Calculated properties

ordered In<sub>0.25</sub>Al<sub>0.75</sub>P (space group P-43m), Sb at the P position, atomically ordered alloy, growth limit most favourable to defect formation, antimony and phosphorus chemical potentials of 0 and -0.26 eV, respectively, measured from the elements | r2SCAN with HSE06 band edges (remark: the defect may not keep this charge in a larger cell; not checked against measurements) | formation energy with Fermi level at valence band top (charge +2) 1.30 eV
single Ir adatom on monolayer h-BN under 3% of biaxial tension | PBEsol (remark: the same calculation in r2SCAN+rVV10 missed its lab check on metal adatoms; functionals disagree on its spin) | adsorption energy from the free atom (negative if bound) -1.884 eV
amorphous In-Ga oxide (In:Ga = 2:1), O atom (bonded to 3 In; 3.82 Å from the defect) at interstitial H (charge -1; as H on metal; nearest metals In at 1.7 Å, In at 2.7 Å, In at 2.9 Å, In at 3.3 Å and In at 3.4 Å) | LAK on r2SCAN geometries (remark: such values missed their lab check; a learned potential made the glass; usually not the lowest form at this charge; includes a lasting rearrangement of the glass) | quadrupole coupling C_Q of ¹⁷O 4.73 MHz
ZnInGaO<sub>4</sub> (indium gallium zinc oxide) (space group R3m), Pb at the Zn position, ordered structure, charge state +2, phonon-carrier scattering neglected, defect concentration 1×10²⁰ cm⁻³, directionally averaged | r2SCAN + T-matrix and Boltzmann transport (remark: this method missed its lab check on dopants that give free carriers; the defect's scattering is probably a little low; the real, disordered material conducts heat much less well; probably a little high, from the phonon mesh) | reduction of the lattice thermal conductivity at 300 K 32 % | added thermal resistivity at 300 K 19 m K/kW
amorphous In-Ga oxide (In:Ga = 1:1), O atom (bonded to 1 In and 2 Ga; 3.35 Å from the defect) at an O vacancy (charge +2; the missing O was bonded to 3 Ga; nearest metals Ga at 2.0 Å, Ga at 2.2 Å, Ga at 2.3 Å, Ga at 3.2 Å and In at 3.5 Å) | r2SCAN (remark: not checked against measurements; a learned potential made the glass; without the cell's charged background, about 0.2 eV higher per unit of positive charge; with the core hole its sign may differ) | initial-state O 1s binding-energy shift (relative to its element's mean in the defect-free film) 0.28 eV | initial-state O 1s binding-energy shift (relative to the same atom without the defect) 0.18 eV
an O vacancy holding one H in amorphous In-Mg oxide (In:Mg = 5:1), mean over sites | HISS (remark: a learned potential made the glass; not checked against measurements) | lowest single-hop barrier (charge +1, from H on metal to a hydroxyl) 1.34 eV
amorphous Ga-Zn-O with Ga:Zn = 2:1, O atom (bonded to 3 Ga; 2.59 Å from the defect) at an O vacancy (charge 0; the missing O was bonded to 3 Ga; nearest metals Ga at 1.4 Å, Ga at 1.5 Å, Ga at 2.8 Å, Ga at 3.4 Å and Ga at 3.6 Å) | r2SCAN (remark: such values missed their lab check; a learned potential made the glass; includes a lasting rearrangement of the glass) | quadrupole coupling C_Q of ¹⁷O 6.55 MHz | field-gradient asymmetry η 0.51
diffusion of Ge along the fcc Rh Σ5 (310)[001] symmetric tilt GB | RPBE (remark: the same calculation in r2SCAN missed its lab check; may depend on the cell's width) | activation energy including any defect formation (along [001]) 1.72 eV | activation energy including any defect formation (along [1-30]) 1.61 eV | activation energy in the easiest direction minus the bulk's -1.26 eV | activation energy in the easiest direction minus the bulk's, plus the segregation energy -1.84 eV
Sb-doped GaN (P63mc, 1.39% of N sites substituted, 6.1×10²⁰ cm⁻³), periodic dopants in the neutral charge state, lattice vectors of the r2SCAN-relaxed undoped host, spin-orbit effects omitted | r2SCAN (remark: not checked against measurements) | shift of the valence band edge on doping (aligned at the host's cores) -0.105 eV | spectral weight kept by the valence band edge 82 % | share of the valence band edge on Sb 1.6 % | shift of the conduction band edge on doping (aligned at the host's cores) 0.028 eV | spectral weight kept by the conduction band edge 96 % | share of the conduction band edge on Sb 0.5 %
amorphous 3:2:1 indium-gallium-zinc oxide, In atom (bonded to 6 O; 2.42 Å from the defect) at an O vacancy (charge +2; the missing O was bonded to 3 In; nearest metals In at 2.0 Å, In at 2.3 Å, In at 2.4 Å, Ga at 3.1 Å and Ga at 3.4 Å) | LAK on r2SCAN geometries (remark: such values missed their lab check, which had only other elements; a learned potential made the glass) | quadrupole coupling C_Q of ¹¹⁵In 97 MHz
second transition state in the aqueous oxidation of the Ge-Ge bond of GeH2(OH)-GeH3 (a cluster model of germanium) by H2SO5, 3 further explicit waters, etchant at 1 mol/L, its parts already together, multistep oxidation; at this point: H transfer | B3LYP-D4/C-PCM | Ge-Ge distance (bond to the leaving group) 2.436 Å | magnitude of the imaginary frequency 364 cm-1
AlH3(N(CH3)3) adsorbed on Ir(111) precovered with 1.9 hfac per nm², 1.61 nm² cell, hfac: hexafluoroacetylacetonate | rev-vdW-DF2 (remark: this method missed its lab check on clean surfaces; it may split as it lands) | adsorption energy (negative if bound) -4.89 eV
Si dangling bond (backed by two Si and one O) with added NH2 near the interface of SiO2 on Si0.75Ge0.25(001) strained to Si, in the Si<sub>0.75</sub>Ge<sub>0.25</sub>, 0.8 Å away from interface 2 | HISS (remark: one site in one model; the site was built around H, so may be tight; a lower structure may be missing; its depth differs with its charge; not checked against measurements) | passivation reaction energy (negative if exothermic) exchanging atoms with N2 molecules and H2 molecules (Fermi level at mid-gap of Si0.75Ge0.25) -1.74 eV | passivation reaction energy (negative if exothermic) from NH3, releasing 1/2 H2 (Fermi level at mid-gap of Si0.75Ge0.25) -0.52 eV
amorphous In-Zn-O with In:Zn = 1:3, O atom (bonded to 1 In and 3 Zn at 2.00 to 2.06 Å), quenched sample no. 7, free of defects | HSE06 on r2SCAN geometries (remark: such values missed their lab check; a learned potential made the glass) | quadrupole coupling C_Q of ¹⁷O 2.75 MHz
product complex of the gas-phase protolysis Hf(N(CH3)2)3Cp + N2H4 → Hf(N(CH3)2)2(NH2NH)Cp + HN(CH3)2, total electron spin 0 | ωB97X-D3(BJ) | H-N distance (bond that the reaction forms) 1.02 Å | H-N Mayer bond order (bond that the reaction forms) 0.94
gas-phase reaction SiCl<sub>4</sub> + CH<sub>3</sub>CH<sub>2</sub>OH → SiCl<sub>3</sub>OCH<sub>2</sub>CH<sub>3</sub> + HCl | ωB97X-D3(BJ) | Si-Cl distance (reacting bond in the first reactant) 2.02 Å | Si-Cl Mayer bond order (reacting bond in the first reactant) 1.25 | Hirshfeld charge on the Si in the first reactant 0.34 e | H-O distance (reacting bond in the second reactant) 0.96 Å | H-O Mayer bond order (reacting bond in the second reactant) 0.98
amorphous Ga-Zn-O with Ga:Zn = 1:1, Zn atom (bonded to 4 O; 3.62 Å from the defect) at an O vacancy (charge 0; the missing O was bonded to 2 Ga and 2 Zn; nearest metals Ga at 1.2 Å, Ga at 1.6 Å, Zn at 2.4 Å, Zn at 2.4 Å and Zn at 3.4 Å) | LAK on r2SCAN geometries (remark: such values missed their lab check; a learned potential made the glass; the sign means little, as η is near 1) | quadrupole coupling C_Q of ⁶⁷Zn 12.5 MHz
α-phase Ga<sub>2</sub>O<sub>3</sub> (space group R-3c) with 4.17% of the O atoms replaced by H (2.6×10²¹ cm⁻³), periodic dopants in the neutral charge state, lattice vectors of the r2SCAN-relaxed undoped host, spin-orbit effects omitted | TASK on r2SCAN geometries (remark: not checked against measurements; its carriers are neither clearly free nor bound) | shift of the valence band edge on doping (aligned at the host's cores) -0.066 eV | spectral weight kept by the valence band edge 86 % | share of the valence band edge on H 0.4 % | shift of the conduction band edge on doping (aligned at the host's cores) 0.265 eV | spectral weight kept by the conduction band edge 90 % | share of the conduction band edge on H 2.3 %
bond-breaking step MoCl<sub>5</sub>* → MoCl<sub>4</sub>* + Cl* on silicon-precovered molybdenum (321), 5.4 Si nm⁻², cell cross-section 1.11 nm^2 | RPBE//rev-vdW-DF2 (remark: an adsorbed state may be short-lived; it may split as it lands) | activation barrier from the adsorbed reactant 0.07 eV
single zirconium adatom on suspended monolayer HfSe<sub>2</sub> (1T polytype) without defects, adsorption geometry, 48-atom sheet under periodic boundary conditions | r2SCAN+rVV10 | highest filled level relative to the vacuum (on the atom's side) -4.91 eV | lowest empty level relative to the vacuum (on the atom's side) -4.47 eV
TaN (tantalum nitride) (space group P-62m), vanadium diffusing by the vacancy mechanism, substitutional on the Ta site, paired with V_Ta | optB86b-vdW on r2SCAN geometries (remark: not checked against measurements; activation energies built on it missed their lab check) | migration barrier (within the (001) plane) 3.88 eV | upper bound on the migration barrier (in all three dimensions) 4.58 eV | top of the highest hop in which the guest moves (above the lowest guest-vacancy pair) 2.79 eV
dimerized Si(100) slab (2×1 reconstruction, one terminal H per dimer atom), band of the rock of CH3 bonded to O (mixed with the O-C stretch of CH3 bonded to O; 2 modes per cell) at the reacting site after the step Si-H* + Hf(MeCp)2Me(OMe) → Si-Hf(MeCp)2(OMe)* + CH4, supercell cross-section 1.2 nm² | PBEsol (remark: not checked against measurements; the product may have lower forms; rough, from few k-points) | infrared intensity (per cell, summed over both in-plane directions) 370 km/mol
amorphous In-Ga oxide (In:Ga = 1:2), Ga atom (bonded to 4 O; 2.84 Å from the defect) at interstitial H (charge +1; as a hydroxyl; nearest metals Ga at 2.3 Å, Ga at 2.7 Å, In at 2.7 Å, Ga at 2.8 Å and Ga at 2.9 Å) | r2SCAN (remark: not checked against measurements; a learned potential made the glass; includes a lasting rearrangement of the glass; without the cell's charged background, about 0.2 eV higher per unit of positive charge; with the core hole its sign may differ) | initial-state Ga 1s binding-energy shift (relative to its element's mean in the defect-free film) 0.30 eV | initial-state Ga 1s binding-energy shift (relative to the same atom without the defect) 0.10 eV
gaseous SiO2, name: silicon dioxide | binary-encounter-Bethe (BEB) theory on G0W0 levels//ωB97X-D3(BJ) (remark: not checked against measurements) | electron energy at the peak of the ionization cross section 87 eV